amorphous HfO2 with 6.7 OH per nm², reaction [C4H7O2]* + HfCl4 → Cl* + [C4H7O2]HfCl3* at a full inhibitor layer of butanoic acid (bound by nPrCOOH + OH* → C4H7O2* + H2O; 5.0 per nm²), 1.19 nm² cell, gas at 10 Pa by transition-state theory on optB88-vdW//r²SCAN+rVV10 (remark: not checked against measurements; a higher saddle may lie on the way; an unconfirmed saddle; in the adsorbed product the ligand only bridges to the surface; one patch of a glass that a learned potential made; the product can fall back, so it assumes a further step that takes 1 s; with estimated vibrations) → log10(net TOF / s⁻¹) at 150 °C, without competing reactions -11.8, log10(net TOF / s⁻¹) at 250 °C, without competing reactions -12.2, log10(net TOF / s⁻¹) at 350 °C, without competing reactions -12.3